DFT results

| formula | space group | case | method | remark | formation energy E_f [eV] |
|---|---|---|---|---|---|
| NbWReS6 | - | neutral S vacancy (next to 2 Nb and 1 W) in a sheet, 27-atom cell, from the pure elements | DFT-PBE | - | 2.71 |
| FeB-type HfSi | - | point defect v_Si[0], 32-atom cell, Hf-rich | DFT (LDA) | doubtful: it includes the strain energy of another functional's geometry | 1.26 |
| In3GaTe2Se2 | P3m1 | neutral In-on-Te antisite (next to 3 Ga), 32-atom cell, from the pure elements | PBEsol+D3(BJ) | doubtful: it includes the strain energy of another functional's geometry | 1.99 |
| ordered In0.5Ga0.5P | P3m1, #156 | point defect v_In[0] (site 1 of 2), 32-atom cell, from the pure elements | PET-OMat-S (machine-learned potential) | - | 3.66 |